hybrid DFT (HSE06) gives Al1 Mn3 Na1 O8 (R3̄m, rhombohedral) a volume per atom of 10.4 Å³ per atom.